rev-vdW-DF2 run on the reaction CO2* → CO* + O* on Al-terminated RuAl(100) precovered with 11.2 CO per nm², 1.07 nm² cell (remark: the layer rearranges into a higher form than its reference, and a lower one may exist) finished: carbon-oxygen distance in the activated complex (bond being broken) = 1.83 Å, magnitude of the imaginary frequency at the transition state in the rigid-slab approximation = 178 cm⁻¹, net Bader charge of the adsorbate at the transition state = -1.58 e, E_ZPE(TS) − E_ZPE(IS) = -0.07 eV
RPBE on PBEsol geometries run on Ru (P63/mmc), Os on Ru's site at the basal ⟨a⟩ edge dislocation, Burgers vector 1/3⟨11-20⟩, line along ⟨1-100⟩, glide plane (0001), one defect per 9.3 Å of line (remark: the same calculation in r2SCAN missed its lab check in other metals) finished: segregation energy to the dislocation, sign chosen so that positive means attraction = 0.03 eV
PBE0-D3(BJ)//ωB97X-D3(BJ) run on gas-phase ligand exchange Rh(EtCp)(CO)2 + AlCl3 → RhCl(CO)2 + Al(EtCp)Cl2 (remark: not checked against measurements) finished: 298 K enthalpy of the transition structure for elementary step 2 of 2 on the singlet PES relative to infinitely separated reactants = -3.9 kJ mol⁻¹
PBEsol on rescaled r2SCAN geometries run on molybdenum (Im3̄m), interstitial C paired with interstitial N, 108-site supercell, C–N distance 3.11 Å, 2 shared host neighbors, C coordinated by 6 Mo and N by 6 Mo (remark: not checked against measurements; the interaction reaches far, so further shells and periodic images may matter) finished: binding energy E_b (positive values indicate an attractive interaction) = 0.306 eV